Simulation summary

ZrPtSe4 in C2/m, point defect Li_i⁰, supercell size: 36 atoms by DFT-LDA => computed largest eigenvalue gap in the neighborhood of the Fermi level 0.227 eV, computed energy gap between occupied and unoccupied states 0.000 eV
famatinite-type Cu3SbSe4, point defect In_Sb, 1/4 substitution by r2SCAN meta-GGA => average DOS within approximately ±0.4 eV of the Fermi level 0.401 states/eV per atom
CdO (100) in I4/m, 9.0 Å thick by HSE06 hybrid DFT => surface formation energy 0.5 J m⁻² [experiment: CdO (Fm-3m): mean surface energy 0.5 J/m² (rough surface enthalpy from heat of dissolution of powder, heat of solution calorimetry)]
TiPt5, slab model of the (100) surface, approx. thickness 10 Å, Ir instead of the outermost Pt by vdW-DF-cx => average DOS within approximately ±0.2 eV of the Fermi level 1.169 states/eV per atom